Simulation summary

Formula, System, Method, Remark, Result
a free-standing (-101) film of 7 cation layers cut from monoclinic (P21/c) Hf0.5Zr0.5O2, "Hf and Zr in alternate planes, bare", r²SCAN+rVV10, not checked against measurements, ⟨M–O⟩ bond length of 2-coordinated surface O atoms 2.00 angstrom; avg. Bader charge of surface O (CN = 2) -1.29 e; ⟨M–O⟩ bond length of 3-coordinated surface O atoms 2.10 angstrom; avg. Bader charge of surface O (CN = 3) -1.30 e
"freestanding ZrO₂ membrane with (110) faces and 2 cation layers, derived from the tetragonal P42/nmc polymorph", "indexed with a = 3.6 Å, b = 3.6 Å, c = 5.2 Å, no adsorbates, symmetry imposed", r²SCAN+rVV10, not checked against measurements; keeps its phase only while its symmetry is held, ⟨M–O⟩ bond length of 2-coordinated surface O atoms 2.02 angstrom; avg. Bader charge of surface O (CN = 2) -1.24 e